Simulation summary

| Compound | System | Method | Remark | Result |
|---|---|---|---|---|
| hydroxylated α-Al₂O₃(0001) (15.3 bridging OH/nm²) | band of the antisymmetric Al-O stretch of OH bonded to two Al (one mode per cell) at the reacting site after the step O-H* + O-HfCl3* → (O)2HfCl2* + HCl (earlier: HfCl4 binds at O-H and loses Cl as HCl), computational cell 1.4 nm² in area | rev-vdW-DF2 | not checked against measurements; the product may have lower forms; less sure, as it couples to atoms that were held | per-cell infrared absorption intensity for light polarized normal to the surface 0.0 km/mol |
| α-cristobalite SiO₂(101) surface with 4.9 single silanol groups per nm² | band of the Si-O stretch of OH bonded to Ga and Si (mixed with the Si-O stretch of OH bonded to Hf and Si; one mode per cell) at the reacting site after the step Ga-O-H* + HfCl4 → Ga-O-HfCl3* + HCl (earlier: GaMe3 binds at O-H and loses Me as CH4, then H2O replaces the grafted group's Me with OH, releasing CH4 (twice)), computational cell 1.6 nm² in area | DFT (PBEsol) | not checked against measurements; another conformer than in r2SCAN+rVV10; the product may have lower forms; rough, from few k-points | IR intensity per cell summed over both in-plane directions 370 km/mol |
| (0001) face of beta-Si₃N₄ carrying 6.0 NH₂ sites and 6.0 NH sites per nm² | band of the twist of NH2 bonded to Hf and Si (mixed with the wag of NH2 bonded to Hf and Si; the higher in wavenumber of 2 such; one mode per cell) at the reacting site after the step N-HfCl(NH2)2* + NH3 → N-Hf(NH2)3* + HCl (earlier: HfCl4 binds at N-H and loses Cl as HCl, then NH3 replaces the grafted group's Cl with NH2, releasing HCl (twice)), computational cell 1.5 nm² in area | DFT (PBEsol) | not checked against measurements; the product may have lower forms | per-cell infrared absorption intensity for light polarized normal to the surface 21 km/mol |
| otherwise H-covered Si(001)-2×1 | band of the Ge-H stretch of GeH bonded to Ge and two Si (one mode per cell) at the reacting site after the step Ge2H6(g) → Ge2H5* + H* (at the two atoms of one dimer (bare Ge and bare Ge)), 2.4 nm² cell | rev-vdW-DF2 | not checked against measurements; the product may have lower forms | per-cell infrared absorption intensity for light polarized normal to the surface 17 km/mol |
| Ge(100)-(2×1) with the dangling bond of each dimer atom saturated by H | band of the Ge-N stretch of N bonded to two C and Ge (mixed with the skeletal bend at N bonded to two C and Ge; the higher in wavenumber of 2 such; one mode per cell) at the reacting site after the step Ge-H* + Hf(NEtMe)4 → Ge-NEtMe* + HfH(NEtMe)3, computational cell 1.3 nm² in area | r2SCAN+rVV10 | not checked against measurements; the product may have lower forms | per-cell infrared absorption intensity for light polarized normal to the surface 5.3 km/mol |
| hydroxylated monoclinic HfO2(-111), with 2.3 terminal OH and 2.3 bridging OH per nm² | band of the twist of CH2 bonded to C and Si (mixed with the rock of CH3 bonded to C; the lower in wavenumber of 2 such; one mode per cell) at the reacting site after the step O-H* + Si(nPr)Cl3 → O-Si(nPr)Cl2* + HCl, 1.3 nm² cell | DFT (PBEsol) | not checked against measurements; the product may have lower forms; rough, from few k-points | IR intensity per cell summed over both in-plane directions 21 km/mol |
| pristine Mo(110) | band of the in-plane vibration of H bonded to three Mo (mixed with the up-and-down vibration of H bonded to three Mo; the higher in wavenumber of 2 such; one mode per cell) at the reacting site after the step aniline → NHPh* + H* (aniline dissociates at a bond to H), computational cell 1.1 nm² in area | r2SCAN+rVV10 | not checked against measurements; the product may have lower forms | per-cell infrared absorption intensity for light polarized normal to the surface 0.0 km/mol |
| amorphous InGaZnO₄ surface model (OH coverage = 6.9 nm⁻²) | band of the O-H stretch of OH bonded to Ga (one mode per cell) at the reacting site after the step O-H* + O-AlCl2* → (O)2AlCl* + HCl (earlier: AlCl3 monomer binds at O-H and loses Cl as HCl), computational cell 1.2 nm² in area | DFT (PBEsol) | not checked against measurements; one small patch, and a learned potential made the glass; other bonds also changed, which the equation doesn't show; the product may have lower forms | per-cell infrared absorption intensity for light polarized normal to the surface 12 km/mol |
| pristine Ru(0001) | band of the antisymmetric C-H stretch of CH3 bonded to N (2 modes per cell) at the reacting site before the step SiMe3* → SiMe2* + Me* (earlier: SiMe3(NMe2) dissociates at its bond to NMe2), computational cell 1.0 nm² in area | r2SCAN+rVV10 | not checked against measurements | per-cell infrared absorption intensity for light polarized normal to the surface 0.0 km/mol |
| bare monoclinic ZrO2(-111) | band of the antisymmetric Si-C stretch of CH3 bonded to Si (mixed with the rock of CH3 bonded to Si; 2 modes per cell) at the reacting site after the step SiMe3(NMe2) → SiMe3* + NMe2*, 1.3 nm² cell | DFT (PBEsol) | not checked against measurements; the product may have lower forms; rough, from few k-points | IR intensity per cell summed over both in-plane directions 3.8 km/mol |
| clean GaN(10-10) | band of the antisymmetric Si-C stretch of CH3 bonded to Si (mixed with the rock of CH3 bonded to Si; the higher in wavenumber of 2 such; 2 modes per cell) at the reacting site after the step SiMe3(NMe2) → SiMe3* + NMe2*, computational cell 1.0 nm² in area | r2SCAN+rVV10 | not checked against measurements; the product may have lower forms | per-cell infrared absorption intensity for light polarized normal to the surface 0.5 km/mol |
| AlN(10-10) slab with a single H adsorbed on every top-layer N and a single NH₂ on every top-layer Al | band of the scissor of NH2 bonded to Al (6 modes per cell) at the reacting site before the step N-H* + MoO2Cl2 → N-MoO2Cl* + HCl, computational cell 0.9 nm² in area | DFT (PBEsol) | not checked against measurements; rough, from few k-points | IR intensity per cell summed over both in-plane directions 9.9 km/mol |